Within r2SCAN, the V_O+H complex in a-InNbO with In:Nb = 5:1 (charge state -1, H bonded to In (1.79 Å) and Nb (2.11 Å), closest O 2.47 Å away from H) (remark: a learned potential made the glass; this method's wavenumbers just missed their lab check) is found to have a largest harmonic wavenumber of the hydrogen vibrations of 1611 cm^-1 and a net charge on H by Bader partitioning of -0.46 e.